At the PBEsol level, Cd6 Mg1 S7 (R3m, No. 160) shows a mean electron effective mass of 0.14 electron masses.
At the LDA level, Ag2 Cu1 F6 Ga1 (C2/m, No. 12) shows a mean electron effective mass of 0.82 electron masses.
According to r²SCAN+rVV10, Ge2 Mg1 Se2 Te1 (Immm, No. 71) (remark: doubtful: the gap is so narrow that the bands may be inverted) has a mean electron effective mass of 0.24 electron masses.
At the PBEsol level, lithium aluminum disulfide (P$\bar{3}$m1, No. 164) shows a mean electron effective mass of 0.42 electron masses.
According to r²SCAN+D3(BJ), ordered Bi$_2$S$_{0.5}$Se$_{2.5}$ (C2/m, No. 12) has a mean electron effective mass of 0.19 electron masses.
According to rVV10, Br1 Cl3 Sr4 Te2 (Cm, No. 8) (remark: doubtful) has a mean electron effective mass of 0.52 electron masses.
At the r2SCAN level, Ba1 Sn1 Te2 (R$\bar{3}$m, No. 166) shows a mean electron effective mass of 0.23 electron masses.
At the optB88-vdW level, Ba3 Mg1 O4 (Pmmm, No. 47) (remark: doubtful) shows a mean electron effective mass of 0.57 electron masses.
At the TASK level, Ag1 Cu2 Lu3 O6 (C2/m, No. 12) shows a mean electron effective mass of 0.66 electron masses.
According to PBEsol, Al1 H1 Rb1 Sb1 (R3m, No. 160) (remark: doubtful) has a mean electron effective mass of 0.38 electron masses.
At the r²SCAN+D3(BJ)-ATM level, O9 Sn2 Sr3 Ti1 (P$\bar{3}$m1, No. 164) shows a mean electron effective mass of 1.27 electron masses.
At the LDA level, Br6 Ca1 Rb1 Sb1 (P312, No. 149) (remark: doubtful: it relaxed to a cell whose proportions differ from the given one's by over 8%) shows a mean electron effective mass of 0.72 electron masses.
At the HLE17 level, La1 N2 O1 Ta1 (Pmc2$_1$, No. 26) (remark: doubtful) shows a mean electron effective mass of 1.03 electron masses.
According to r²SCAN+SOC, La1 Se2 Tl1 (R$\bar{3}$m, No. 166) has a mean electron effective mass of 1.15 electron masses.
According to MGGAC, Mg4S2SeTe (Cm) has a mean electron effective mass of 0.33 electron masses.
According to PBEsol, Rb2BiIO6 (Fm-3m) has a mean electron effective mass of 0.29 electron masses.
According to PBEsol, Ge1 O6 Sn2 Sr1 (Imm2, No. 44) (remark: doubtful: this method may have relaxed the cell to another structure than the given one) has a mean electron effective mass of 0.86 electron masses.
According to r2SCAN, Sn5SiO12 (Cm) has a mean electron effective mass of 0.33 electron masses.
At the HSE06 level, Fe2 O6 Sr1 (P$\bar{3}$1m, No. 162) (remark: not the ground state; doubtful) shows a mean electron effective mass of 2.54 electron masses.
At the LAK level, gallium vanadate (F$\bar{4}$3m, No. 216) (remark: doubtful) shows a mean electron effective mass of 5.85 electron masses.
According to r2SCAN, Ag1 S1 Se1 Y1 (R$\bar{3}$m, No. 166) has a mean electron effective mass of 0.34 electron masses.
According to r2SCAN, Hg3 Pb2 Te5 (I$\bar{4}$m2, No. 119) has a mean electron effective mass of 0.39 electron masses.
At the SG4 level, LiYSe2 (R3m) shows a mean electron effective mass of 0.57 electron masses.
According to r²SCAN+D3(BJ)-ATM, Al1 Ca2 O6 Ta1 (R$\bar{3}$, No. 148) has a mean electron effective mass of 1.31 electron masses.
At the PBEsol level, Sr6ZrO8 (Fm-3m) shows a mean electron effective mass of 0.66 electron masses.
At the r2SCAN level, In3 Li1 P2 Se2 (P$\bar{4}$m2, No. 115) shows a mean electron effective mass of 0.13 electron masses.
At the mBJ level, As2 S2 Se1 (R$\bar{3}$m, No. 166) (remark: doubtful) shows a mean electron effective mass of 0.22 electron masses.
According to PBEsol, Ba1 Ca1 Sr2 Te4 (P2/m, No. 10) (remark: doubtful) has a mean electron effective mass of 0.34 electron masses.
According to r²SCAN+rVV10, La1 Lu1 N2 (R$\bar{3}$m, No. 166) has a mean electron effective mass of 0.18 electron masses.
According to r2SCAN, Ag2 Cl6 Rb1 Y1 (R$\bar{3}$, No. 148) has a mean electron effective mass of 0.52 electron masses.
According to LDA, magnesium tungstate (I4$_1$/a, No. 88) has a mean electron effective mass of 1.49 electron masses.
At the PBEsol level, Na1 O2 Ta1 (P6$_3$/mmc, No. 194) shows a mean electron effective mass of 2.93 electron masses.